First-principles data

MoSi2-type Au2Al, (001) biaxial strain, ε = -1% by MACE-MPA-0 (machine-learned potential) → total energy per atom referenced to zero strain 0.802 meV/atom, average in-plane stress (tensile positive) -0.740 GPa
ScGeIO6 in P312, #149 by RPA@r2SCAN → formation energy per atom -1.36 eV/atom
MgMnC2O6 in R-3, #148 by optB88-vdW+U → largest atomic spin magnetic moment 4.663 Bohr magnetons
Pd5Sn in R32, on the lattice of Au5Sn by r²SCAN (remark: without LO-TO splitting) → highest phonon wavenumber at q = 0 (without LO–TO splitting) 121 cm-1
KZn2BS3Cl2 in R32, #155 by LDA → CBM effective mass 1.42 m_0
Nb4Pt in C2/m by PET-OMat-S (machine-learned potential) → formation energy per atom -0.21 eV/atom
Ti6PdPt in Pm-3, #200, (110) biaxial strain, ε = +1.5% by PET-OMat-S (machine-learned potential) → total energy per atom referenced to zero strain 4.247 meV/atom, average in-plane stress (tensile positive) 2.826 GPa
TaMo3N4 in P-3m1, #164 by MACE-MPA-0 (machine-learned potential) → K_0 420 GPa
Zn3S2Te in P3m1, -1.5% biaxial strain in the (0001) plane, other dimensions held by Stillinger-Weber (force field) → total energy per atom referenced to zero strain 9.747 meV/atom, average in-plane stress (tensile positive) -4.750 GPa
Ta2NbIr in Ama2, #40 by GAM → calculated energy gap 0.00 eV
SrAu2In in R-3m, #166 by HSE06 → volume per atom 25.8 A^3/atom
Cu4SiGeSe6 in Cm, #8 by LDA (remark: doubtful: it includes the strain energy of another functional's geometry) → formation energy per atom -0.24 eV/atom